Simulation summary

When BaCe4Y4 (I4/mmm) is calculated with r2SCAN, the heat of formation is 0.22 eV per atom.
We ran r2SCAN on Bi$_{2}$TiZr$_{3}$La$_{4}$Sb$_{2}$ (C2) and found that its heat of formation is -0.81 eV per atom.
When GaSeS (Pmna) is calculated with HSE06, the heat of formation is -0.54 eV per atom.
When MgAg2GeS4 (I-42m) is calculated with PET-OMat-S (machine-learned potential), the heat of formation is -0.53 eV per atom.
When TlHgAsSe (R3m) is calculated with PBEsol, the heat of formation is -0.03 eV per atom.
We ran LDA on D022 Pd$_{3}$V (remark: doubtful: it includes the strain energy of another functional's geometry) and found that its heat of formation is -0.24 eV per atom.
When γ-Y2Si2O7 (P21/c) is calculated with r2SCAN, the heat of formation is -3.55 eV per atom.
We ran HSE06 on Zr2MnPt9 (P4/mmm) and found that its heat of formation is -1.04 eV per atom.
When GaAgCu$_{4}$ (Cmmm) is calculated with r2SCAN+rVV10, the heat of formation is 0.02 eV per atom.
When NiCoTa (Cmcm) is calculated with optB88-vdW, the heat of formation is -0.30 eV per atom.
We ran MACE-MPA-0 (machine-learned potential) on Co2Cu4AgTi (Pmm2) and found that its heat of formation is 0.05 eV per atom.
When Cu$_{2}$Au$_{6}$Ca$_{3}$Ba (R3m) is calculated with r2SCAN+rVV10, the heat of formation is -0.48 eV per atom.